Bis(ethylcyclopentadienyl)ruthenium adsorbed on a full inhibitor layer of (diethylamino)trimethylsilane (bound by SiMe3(NEt2) + H* → SiC3H9* + C4H11N; 0.7 per nm²) on methylated amorphous SiO2 with 2.8 × 10¹⁴ Si-CH3/cm² and 1.4 × 10¹⁴ OH/cm² (SiOCH model) (1.45 nm² supercell, gas pressure 10 Pa) was studied in transition-state theory on HSE06-D3(BJ)//r2SCAN+rVV10 (remark: not checked against measurements; one patch of a glass that a learned potential made; the slab may have a lower form; with estimated vibrations), where its log10 of the equilibrium fractional coverage by the intact molecule, ignoring reactions (250 °C) equals -6.5.

Within transition-state theory on rev-vdW-DF2//r2SCAN+rVV10, Mo(CO)6 adsorbed on a full inhibitor layer of trichloro(propyl)silane (bound by Si(nPr)Cl3 → SiC3H7* + 3 Cl*; 1.3 per nm²) on bare (110) face of tungsten (1.48 nm² supercell, gas pressure 10 Pa) (remark: not checked against measurements; the adsorbed molecule has taken so much charge that it has all but reacted; the inhibitors move aside, over an unknown barrier; with estimated vibrations) is found to have a log10 of the equilibrium fractional coverage by the intact molecule, ignoring reactions (250 °C) of 0.0.

RuO4 adsorbed on a full inhibitor layer of benzaldehyde (bound by benzaldehyde → C7H5O* + ½ H2; 2.5 per nm²), less one molecule per cell, on bare (0001) face of ruthenium (1.57 nm² supercell, gas pressure 10 Pa) was studied in transition-state theory on optB88-vdW//r2SCAN+rVV10 (remark: not checked against measurements; the adsorbed precursor has a lower state, perhaps behind a barrier; with estimated vibrations), where its log10 of the equilibrium fractional coverage by the intact molecule, ignoring reactions (250 °C) equals 0.0.

Within transition-state theory on r2SCAN+rVV10, diethylzinc adsorbed on a full inhibitor layer of aniline (bound by aniline → C6H6N* + ½ H2; 2.6 per nm²) on bare Mo(110) (1.54 nm² cell, gas at 10 Pa) (remark: not checked against measurements; with estimated vibrations) is found to have a log10 of the equilibrium fractional coverage by the intact molecule, ignoring reactions (250 °C) of -7.5.